DFT results

According to r2SCAN+D4, tetragonal Ca2B2SiO7 (100) in P-421m, no. 113 (7.1 Å thick) has an electron affinity of 0.88 eV.
At the PBEsol+DMFT level, monoclinic FePd6Zn5 in C2/m, no. 12 shows a calculated band gap of 0.00 eV.
At the WC level, Hf substituting for Ti in ZrTiPd in I4mm (1 in 9) (remark: doubtful: it includes the strain energy of another functional's geometry) shows a substitution energy of -0.08 eV.
At the DFT (PBEsol) level, a neutral Al-site vacancy (next to 10 Al) in triclinic LaRhAl11 in P-1, no. 2 (periodic cell with 26 atoms) shows a density of states within about 0.4 eV of the Fermi level of 0.405 states/eV per atom.
At the SevenNet-l3i5 (machine-learned potential) level, monoclinic FeBi2F8 (010) in C2/m, no. 12 (7.3 Å thick) shows a surface energy of 0.33 J/m².
At the HSE06 hybrid DFT level, Ge substituting for O in rhombohedral BaTiO3 in R3m (1 in 21) shows a calculated widest gap near the Fermi level of 1.744 eV, a calculated gap between filled and empty levels of 1.744 eV, a net spin moment of the cell of 2 μB and a largest spin moment on one atom of 0.677 μB. Experimentally, undoped BaTiO3 (tetragonal, P4mm) has a band gap of 3.3 eV.
According to HSE06 hybrid DFT, a substitutional Nb impurity at the W site (next to 3 Se and 3 Te) in hexagonal TaW3Se6Te2 in P-6m2, no. 187 (1 of 9 replaced) has a density of states within about 0.4 eV of the Fermi level of 0.280 states/eV per atom.
At the MS1 level, a thin film exposing the (100) face of HfTi2Al2 (~7 Å thick, indexed on the ordered crystal's axes, outermost Al replaced by Mg) (remark: doubtful) shows a net magnetic moment of 0.32 μB per atom.
At the PET-OMat-S (machine-learned potential) level, a substitutional Fe impurity at the Ni site in tetragonal Pd6NiCu in P4/mmm, no. 123 (1 of 4 replaced) shows a substitution energy of -0.58 eV.
According to rVV10, a 2D form of monoclinic NbPtS2Se2 in Pm, no. 6 (1L) has a calculated band gap of 0.00 eV.
At the DFT (PBEsol) level, tetragonal YbAg2Si2 (100) in I4/mmm, no. 139 (6.2 Å thick) shows a density of states within about 0.2 eV of the Fermi level of 1.904 states/eV per atom.
At the DFT-LDA level, Y6Cu6TeSe2 in P-62m shows a calculated band gap of 0.00 eV.
According to EAM (force field), trigonal FeCo3Pd2 in P-3m1, no. 164 (remark: without LO-TO splitting) has a highest zone-center phonon frequency of 285 cm⁻¹.
At the SG4 level, tetragonal Hf2Ir (100) in I4/mmm, no. 139 (8.1 Å thick) shows a surface energy of 2.68 J/m².
According to HSE06 hybrid DFT, a thin film exposing the (100) face of LuAu3 (~7 Å thick) has a calculated band gap of 0.00 eV.
At the HSE06 hybrid DFT level, neutral In on the Ni site in hexagonal Ni3AuIn2 in P-6m2, no. 187 (periodic cell with 36 atoms) shows a density of states within about 0.4 eV of the Fermi level of 0.357 states/eV per atom.
At the SevenNet-l3i5 (machine-learned potential) level, monoclinic RbAgCl3 in C2/c, no. 15 (remark: doubtful: it relaxed to a cell whose proportions differ from the given one's by over 8%) shows a volume of 34.5 Å³ per atom.
According to PET-OMat-S (machine-learned potential), a neutral Al-on-Ga antisite in Zr2Pd2Cu2GaAl in P-4m2 (32-atom cell, from the pure elements) has a formation energy of -0.31 eV.
According to DFT-LDA, a neutral W-site vacancy in orthorhombic TiNbWRu in Pmmm, no. 47 (32-atom host supercell, chemical potentials taken from the elemental phases) (remark: doubtful: it includes the strain energy of another functional's geometry) has a formation energy of 2.42 eV.
At the DFT (PBEsol) level, Ga2Al2NP3 in R3m shows a bulk modulus of 98 GPa.
At the MS0 level, triclinic ordered Si3.5Ge1.5C2 in P1, no. 1 shows a density of states within about 0.4 eV of the Fermi level of 0.077 states/eV per atom.
At the HSE06 hybrid DFT level, orthorhombic K3NbO2S2 (110) in Fmm2, no. 42 (13.7 Å thick) shows a calculated smallest direct gap of 3.870 eV.
According to rVV10, a neutral F-site vacancy (site 4 of 4) in monoclinic Ge2OF4 in Cc, no. 9 (periodic cell with 28 atoms) (remark: doubtful) has a net spin moment of the cell of 0.500 μB.
At the DFT (PBEsol) level, rhombohedral Sc2GaAlO6 in R-3, no. 148 shows a formation energy of -3.01 eV per atom.